Formula  Symmetry  Case  Functional  Remark  Result
rhombohedral KNaBa2Br6  R3  -0.75% biaxial strain parallel to (0001)  DFT-HSE06  -  computed smallest direct gap 5.752 eV
cubic Y3ScS4  Pm-3m  -  DFT-HSE06  doubtful: it includes the strain energy of another functional's geometry  energy of mixing from ScS and YS in the Fm-3m structure 26.71 meV/atom
trigonal K3HCl2  P-3m1  -  DFT-PBEsol  without LO-TO splitting  highest zone-center phonon frequency 612 cm-1
tetragonal Ga4As2BiP  I-4  +1.6% biaxial (110) strain at constant perpendicular cell length  GFN1-xTB (tight binding)  -  energy relative to the unstrained cell 4.894 meV/atom; mean in-plane stress, positive in tension 1.776 GPa
tetragonal MgSn8  I4/mmm  in the unit cell of MgIn8  DFT (LDA)  -  computed band gap 0.00 eV
tetragonal TaV7W2Cr2  I4mm  -  SevenNet-0 (machine-learned potential)  -  highest zone-centre vibration of the computed cell 241.1 cm⁻¹; energy of mixing from Ta4WCr and V4WCr in the P4/mmm structure 22.70 meV/atom
MgCd2Bi2  P-3m1  -  DFT-HSE06  -  computed band gap 0.00 eV
rhombohedral CsTl2InCl6  R3  -  DFT-HSE06  -  computed smallest direct gap 4.822 eV